{"compound": "BiSbTeSe₂", "system": "two-dimensional crystal", "method": "PBE+D3(BJ)", "remark": "doubtful: it includes the strain energy of another functional's geometry", "alloy formation energy referenced to the corresponding BiSbTe₃ and BiSbSe₃ sheets [meV/atom]": 17.59}
{"compound": "tetragonal rutile VO₂", "system": "(100) facet, 4.5-Å-thick slab", "method": "vdW-DF2", "magnetic moment [μ_B/atom]": 0.3}
{"compound": "CdI2", "space_group": "R-3m", "system": "sheet, 3 layers", "method": "CHGNet 0.3.0+D3(BJ) (machine-learned potential)", "cleavage energy Ecl [J m⁻²]": 0.2}
{"compound": "famatinite-type Cu₃AsSe₄", "system": "Cu-site Zn (site 1 of 2), 1 of 12 replaced", "method": "DFT (PBEsol)", "energy of substitution [eV]": -0.6}
{"compound": "Zr₃TiN₄", "space_group": "P4/mmm, No. 123", "system": "Zr-site Pb (site 1 of 2), biaxial ε∥ = +0.75% on (001), doping level 1/12", "method": "DFT (PBE)", "DOS within ~0.4 eV of EF [states/eV per atom]": 0.389}
{"compound": "Si₃GeSn₂", "space_group": "Imm2, No. 44", "system": "(100) facet, film thickness: 8.2 Å, termination: H", "method": "DFT (PBE)", "electron affinity (EA) [eV]": 3.5}
{"compound": "HfC", "space_group": "P6₃/mmc, No. 194", "system": "(0001) facet, 9.3-Å-thick slab", "method": "DFT (PBE)", "surface energy γ [J m⁻²]": 1.6, "experiment": "HfC (phase not stated): mean surface energy 2.13 J/m² (1723 K, multiphase equilibrium)"}
{"compound": "GeSi₃", "space_group": "Pmn2₁, No. 31", "system": "neutral Ge vacancy, 32-atom supercell, Si-rich conditions", "method": "DFT-LDA", "defect formation energy [eV]": 3.7}